DFT results

- tetragonal Ba1 In3 Zn1 [I4mm, no. 107]: GGA-PBEsol near-Fermi-level density of states (DOS, window half-width ≈ 0.2 eV) 0.360 states/eV per atom
- Zr4PtZn [Cmmm]: TM near-Fermi-level density of states (DOS, window half-width ≈ 0.2 eV) 0.735 states/eV per atom
- tetragonal Ba1 In1 Sr2 [I4/mmm, no. 139]: optB86b-vdW near-Fermi-level density of states (DOS, window half-width ≈ 0.2 eV) 0.947 states/eV per atom
- tetragonal As1 Pd2 Si1 Sr1 [I4mm, no. 107], in the unit cell of SrPd2SiP: GGA-PBEsol near-Fermi-level density of states (DOS, window half-width ≈ 0.2 eV) 0.438 states/eV per atom
- orthorhombic Be1 Hf1 [Cmcm, no. 63]: r²SCAN near-Fermi-level density of states (DOS, window half-width ≈ 0.2 eV) 1.009 states/eV per atom, ⟨v_F⟩ 3.011 10⁵ m/s, directionally averaged bare plasma frequency 4.510 eV, ρ_0λ averaged over transport directions 9.510 10⁻¹⁶ Ω m²
- tetragonal Ag1 Al2 V1 [P4/mmm, no. 123]: HSE near-Fermi-level density of states (DOS, window half-width ≈ 0.2 eV) 0.259 states/eV per atom
- trigonal Pb2 Se3 Zn1 [P-3m1, no. 164]: vdW-DF-C09 near-Fermi-level density of states (DOS, window half-width ≈ 0.2 eV) 0.015 states/eV per atom, arithmetic mean of the Voigt and Reuss shear moduli 23.12 GPa, Young's modulus (Voigt–Reuss–Hill average) 61.55 GPa, elastic stiffness c11 82.12 GPa, elastic stiffness c12 49.09 GPa, elastic stiffness c13 48.57 GPa
- tetragonal Ru6 Si1 Zn1 [P4/mmm, no. 123]: GGA-PBEsol near-Fermi-level density of states (DOS, window half-width ≈ 0.2 eV) 1.080 states/eV per atom, arithmetic mean of the Voigt and Reuss shear moduli 103.8 GPa, Young's modulus (Voigt–Reuss–Hill average) 277.8 GPa, elastic stiffness c11 385.7 GPa, elastic stiffness c12 250.2 GPa, elastic stiffness c13 224.1 GPa